{"compound": "Rb2Zn2O3", "space_group": "C2/m", "system": "element: O, hole: whole", "method": "r2SCAN, with a whole hole", "first inflection of the O K edge with a whole hole [eV]": 531.2, "first peak of the O K edge with a whole hole [eV]": 532.4, "cross-section at the first peak of the O K edge with a whole hole [Mb]": 0.863, "tallest peak of the O K edge with a whole hole [eV]": 535.5}
{"compound": "BaSrMgWO6", "space_group": "F-43m, #216", "system": "element: O, hole: whole", "method": "r2SCAN, with a whole hole", "first inflection of the O K edge with a whole hole [eV]": 530.5, "first peak of the O K edge with a whole hole [eV]": 531.0, "cross-section at the first peak of the O K edge with a whole hole [Mb]": 0.706, "tallest peak of the O K edge with a whole hole [eV]": 536.2}